First-principles data

* oxygen vacancy in amorphous indium–gallium oxide (In:Ga atomic ratio 3:1), 180-atom model no. 8: r2SCAN + transition-state theory (remark: a learned potential made the glass; not checked against measurements; corrected for the glass's own relaxation) diffusion activation energy of the defect (charge state +2, 100–400 °C) 1.35 eV, log10 D0 (cm²/s), q = +2, 100–400 °C -0.3